Calculated properties

* AuMgBaSiGe in C2221, No. 20: OFR2 (remark: doubtful: it includes the strain energy of another functional's geometry) formation energy -0.53 eV/atom
* Ag3BaTe3 in R-3, No. 148, neutral Ba vacancy (V_{Ba}), calculated in a cell of 28 atoms: r²SCAN+SOC density of states within about 0.4 eV of the Fermi level 0.686 states/eV per atom
* tellurium dioxide in P212121, No. 19, Mn substituting for Te (Mn_{Te}), sublattice concentration 1/8: DFT-r2SCAN substitution energy -0.99 eV
* Sn5CdO6 in Pm, No. 6, freestanding sheet, 2L: rev-vdW-DF2 (remark: doubtful) electron affinity 3.59 eV